DFT results

- (010) Y<sub>4</sub>N<sub>2</sub>Te<sub>3</sub> surface (space group C2/m, #12), 4.0 Å thick film: PBEsol surface energy 0.71 J/m²
- sodium azide (NaN<sub>3</sub>) (space group R-3m, #166), O at the N position (4-fold site), 1 of 39 replaced: HSE06 net spin moment of the cell 1 μB, largest spin moment on one atom 0.250 μB
- Ca<sub>5</sub>Zn<sub>4</sub>Ge (space group P4/mmm, #123): PBEsol density of states within about 0.2 eV of the Fermi level 0.652 states/eV per atom
- GdNi4As2 (space group P42/mnm), (100) surface, 14.4 Å film: r2SCAN surface energy 1.63 J/m²
- (110) Ta<sub>2</sub>Mo<sub>3</sub> surface (space group P4/mmm, #123), 6.7 Å thick film: PBEsol surface energy 3.16 J/m²
- GeCu<sub>2</sub>O<sub>4</sub> (space group Fddd, #70), vanadium at the Cu position, 1 of 8 replaced: PBEsol substitution energy -3.74 eV
- Ba2Au3Sn4As (space group P-4m2), neutral Au-on-Sn antisite (site 1 of 3), 30-atom cell, from the pure elements: r2SCAN (remark: doubtful) defect formation energy 0.53 eV
- AgAlSiTeSe3 (space group P1): r2SCAN energy of formation -0.54 eV per atom
- Ti<sub>4</sub>NbCN<sub>4</sub> (space group I4/mmm, #139): r2SCAN volume 9.9 Å³ per atom
- BaRu<sub>2</sub>Ge<sub>2</sub> (space group Fddd, #70): AM05 density of states within about 0.2 eV of the Fermi level 0.296 states/eV per atom
- strontium orthostannate (Sr<sub>2</sub>SnO<sub>4</sub>) (space group P4<sub>2</sub>/ncm, #138): HSE06 (remark: doubtful: it includes the strain energy of another functional's geometry) energy of formation -2.44 eV per atom
- Cu2HgSnTe4 (space group No. 121), Se dopant on a Hg site, 1 in 4: PBEsol computed gap between filled and empty levels 0.000 eV
- Cu<sub>6</sub>BiO<sub>8</sub> (space group Fm-3m, #225), neutral C in an interstitial position, 30-atom supercell, referenced to the pure elements: PBEsol defect formation energy 1.17 eV
- Lu<sub>2</sub>PbCl<sub>2</sub> (space group R-3m, #166), two-dimensional (2D) nanosheet, 1-layer: r2SCAN+rVV10 energy of formation -1.51 eV per atom
- Sr2Au5Al5 (space group Pmmm), Pd substituting for Au (next to 6 Al), 1 in 10: HSEsol density of states within about 0.4 eV of the Fermi level 0.331 states/eV per atom
- trimanganese silicide (Mn<sub>3</sub>Si) (space group Fm-3m, #225), Fe at the Si position, 1 of 8 replaced: PBEsol (remark: doubtful) density of states within about 0.4 eV of the Fermi level 1.036 states/eV per atom, spin polarisation near the Fermi level 61.14 %, net spin moment of the cell 12.38 μB, largest spin moment on one atom 2.250 μB
- rock-salt lead selenide, vanadium at the Pb position, 1 of 16 replaced: r2SCAN substitution energy 0.22 eV
- Ca2Pd3AgAs4 (space group P-4m2), neutral As-on-Ag antisite, 40-atom cell: HSE06 density of states within about 0.4 eV of the Fermi level 0.297 states/eV per atom
- (11-20) Zr<sub>2</sub>TiVN<sub>4</sub> surface (space group R3m, #160), 7.7 Å thick film: PBEsol surface energy 2.62 J/m²
- (11-20) NiAgCu<sub>3</sub> surface (space group R3m, #160), 5.2 Å thick film: r2SCAN+rVV10 net moment 0.13 μB per atom
- (100) ordered Cd<sub>0.5</sub>Hg<sub>0.5</sub>S<sub>0.5</sub>Se<sub>0.5</sub> surface (space group Pmn2<sub>1</sub>, #31), 8.5 Å thick film: HSE06 surface energy 0.21 J/m²
- VMo (space group Fd-3m, #227): r2SCAN lattice constant a 6.128 Å, density 8.480 g/cm³, mean distance to the nearest neighbour 2.653 Å, shortest distance between two atoms 2.653 Å
- (001) Ta<sub>4</sub>TiC<sub>5</sub> surface (space group Immm, #71), 7.8 Å thick film: r2SCAN surface energy 3.49 J/m²
- ScZrTaO<sub>6</sub> (space group P4<sub>2</sub>nm, #102): HSE06 energy of formation -3.40 eV per atom